First-principles data

Q: What does vdW-DF-C09 give for CaLaIrCu (space group P3m1)?
A: The volume is 23 Å³/atom.

Task: estimate the DFT-PBEsol result for IrPtSi2 (space group Pmc21).
Answer: bulk modulus 218 GPa

Task: estimate the GW (G₀W₀@HSE06) result for Rb2TlI3 (space group Immm).
Answer: calculated smallest direct gap 5.542 eV

Q: What does BEEF-vdW give for NiCo5 (space group P2/m)?
A: The net magnetic moment is 1.5 μB/atom.

Q: What does DFT-PBEsol give for Sc2Ru3Pt (space group R-3m)?
A: The density is 10.08 g/cm³, the mean distance to the nearest neighbour is 2.698 Å, the lattice constant a is 5.064 Å, the lattice constant c is 13.08 Å and the mean distance from the Sc site to its 16 nearest neighbours is 3.058 Å.

Q: What does PET-OMAD-S (machine-learned potential) give for In3Al2AsSb4 (space group R3m) (using the In3Ga2AsSb4 cell parameters)?
A: The lowest optical phonon at the zone centre (negative if imaginary) is 27.45 cm⁻¹.

Q: What does DFT-PBEsol give for MoAlO4 (space group Cmmm)?
A: The density of states within about 0.2 eV of the Fermi level is 0.249 states/eV per atom, the shear modulus (Hill average) is 138.2 GPa, the Young's modulus (Hill average) is 348.7 GPa, the Drude plasma energy (mean over directions) is 2.511 eV, the resistivity times mean free path, ρλ (mean over directions) is 29.37 10⁻¹⁶ Ω m² and the Poisson's ratio (Hill average) is 0.261.

Q: What does SCAN+rVV10 give for CaCdO2 (space group Pnma)?
A: The mean electron effective mass is 0.29 m_e.

Task: estimate the RPA@r2SCAN result for Nb5Si (space group Cmmm).
Answer: formation energy -0.2 eV/atom

Task: estimate the DFT-PBEsol result for K2TiH6 (space group P-62m).
Answer: lowest optical phonon at the zone centre (negative if imaginary) 88.21 cm⁻¹, mean electronic relative permittivity 4.327, long-wavelength refractive index (mean over directions) 2.080 and birefringence (extraordinary less ordinary index) 0.355

Q: What does mBJ give for Sr2ZnSeO6 (space group Fm-3m)?
A: The hole mass (harmonic mean over directions) is 1.387 m_e.

Q: What does PBEsol+U+SOC give for Co2GaBiO6 (space group R3) (remark: not the ground state)?
A: The density of states within about 0.2 eV of the Fermi level is 0.512 states/eV per atom, the largest spin moment on one atom is 2.652 μB and the largest orbital moment on one atom, in size is 0.155 μB.

Task: estimate the B3PW91 result for MgCdSe2 (space group P-4m2).
Answer: calculated smallest direct gap 2.628 eV

Task: estimate the DFT-PBEsol result for TaNb2Si2 (space group P4/mbm).
Answer: volume 16 Å³/atom

Task: estimate the DFT-PBEsol result for Ga3Al2P4Bi (space group R3m).
Answer: bulk modulus 70 GPa

Q: What does WC give for Mg6IrAg2 (space group P-3m1)?
A: The density of states within about 0.2 eV of the Fermi level is 0.376 states/eV per atom.